Calculated properties

Crystal & Symmetry & Functional & Remark & net magnetization [μB per atom] \\
\hline
PrTl₃Te₄ & R3̄m & r²SCAN & 4f moments left out & 0.0 \\
ordered Na₀.₇₅Li₀.₂₅FeO₂ & P4₃32 & r²SCAN & the magnetic order is undecided & 0.0 \\
Tl₃La₅Br & P6₃/mcm & PBE & - & 0.0 \\
CoNiAc₂O₆ & P4/mmm & r²SCAN & - & 0.3 \\